{"compound": "HfZr3Ti2N6", "space_group": "P-3m1", "method": "N12", "N(E) within ~0.4 eV of E_F [states/eV per atom]": 0.366}
{"compound": "MnW3B8", "space_group": "Fmmm", "method": "DFT (r2SCAN)", "remark": "not the ground state", "N(E) within ~0.4 eV of E_F [states/eV per atom]": 0.370, "spin polarization around the Fermi energy [%]": 9.28, "highest Γ-point phonon frequency of the simulation cell [cm-1]": 863.4, "highest spin magnetic moment among all atomic sites [Bohr magnetons]": 3.705}
{"compound": "InZnAg2La", "space_group": "Cmcm, No. 63", "method": "DFT-LDA", "N(E) within ~0.4 eV of E_F [states/eV per atom]": 0.665}
{"compound": "Ta8SiGe3", "space_group": "P422, No. 89", "method": "DFT (PBEsol)", "N(E) within ~0.4 eV of E_F [states/eV per atom]": 0.606, "modulus of rigidity (Hill average) [GPa]": 103.3, "Hill-averaged Young's modulus [GPa]": 267.7, "C11 [GPa]": 329.4, "C12 [GPa]": 172.3, "C13 [GPa]": 164.5}
{"compound": "NiLaO3", "space_group": "Imma, No. 74", "method": "hybrid DFT (HSE06)", "N(E) within ~0.4 eV of E_F [states/eV per atom]": 0.184}
{"compound": "Ni2Pt2Fe", "space_group": "C2/m, No. 12", "method": "r²SCAN+rVV10", "N(E) within ~0.4 eV of E_F [states/eV per atom]": 1.000, "spin polarization around the Fermi energy [%]": -53.31, "highest spin magnetic moment among all atomic sites [Bohr magnetons]": 3.110}
{"compound": "Co3Al2Ga", "space_group": "P-3m1", "method": "DFT-LDA", "N(E) within ~0.4 eV of E_F [states/eV per atom]": 0.555}
{"compound": "Sn2CuBaGe", "space_group": "I4mm, No. 107", "method": "hybrid DFT (HSE06)", "N(E) within ~0.4 eV of E_F [states/eV per atom]": 0.228, "highest Γ-point phonon frequency of the simulation cell [cm-1]": 190.8, "formation energy referenced to the I4mm phases of BaCuSn3 and BaCuGe3 [meV per atom]": 8.613}
{"compound": "Zr4S2Se5Te", "space_group": "P3m1, No. 156", "system": "on the lattice of Sn4S2Se5Te", "method": "optB88-vdW", "N(E) within ~0.4 eV of E_F [states/eV per atom]": 0.250}
{"compound": "Ni10PtFe", "space_group": "C2/m, No. 12", "system": "-2.4% uniaxial strain along [010]", "method": "DFT-LDA", "N(E) within ~0.4 eV of E_F [states/eV per atom]": 1.353, "spin polarization around the Fermi energy [%]": -53.52, "highest spin magnetic moment among all atomic sites [Bohr magnetons]": 2.911}
{"compound": "TaNbCSe2", "space_group": "C2/m", "method": "rVV10", "N(E) within ~0.4 eV of E_F [states/eV per atom]": 0.246, "modulus of rigidity (Hill average) [GPa]": 36.42, "Hill-averaged Young's modulus [GPa]": 92.62, "highest Γ-point phonon frequency of the simulation cell [cm-1]": 582.1, "formation energy referenced to the R-3m phases of Nb2CSe2 and Ta2CSe2 [meV per atom]": -2.001, "Poisson's ratio ν_H in the Hill approximation": 0.272}
{"compound": "MgCd2InPd6Si2", "space_group": "R3m", "method": "revTPSS", "N(E) within ~0.4 eV of E_F [states/eV per atom]": 0.362}
{"compound": "Pt3WS8", "space_group": "P-3m1, No. 164", "method": "SCAN+rVV10", "N(E) within ~0.4 eV of E_F [states/eV per atom]": 0.118}
{"compound": "PdC2", "space_group": "Pa-3, No. 205", "method": "DFT (r2SCAN)", "N(E) within ~0.4 eV of E_F [states/eV per atom]": 0.314}
{"compound": "Lu2ZnIn", "space_group": "P4/mmm", "method": "rev-vdW-DF2", "N(E) within ~0.4 eV of E_F [states/eV per atom]": 0.625}
{"compound": "Pb2GeSi9", "space_group": "P3m1, No. 156", "method": "rev-vdW-DF2", "N(E) within ~0.4 eV of E_F [states/eV per atom]": 0.207}